DFT results

## AgCu2Al (#123)
DFT-LDA results
remark: doubtful: it relaxed to a cell whose proportions differ from the given one's by over 8%; without LO-TO splitting
highest zone-center phonon frequency: 281 cm⁻¹

## Cs2Rb2K3NaS4 (#42)
r2SCAN meta-GGA results
remark: without LO-TO splitting
highest zone-center phonon frequency: 194 cm⁻¹

## Lu4Te3SeS3 (#5)
GGA-PBEsol results
remark: without LO-TO splitting
highest zone-center phonon frequency: 324 cm⁻¹

## Sc2AlInO6 (P21/c)
GGA-PBEsol results
remark: without LO-TO splitting
highest zone-center phonon frequency: 685 cm⁻¹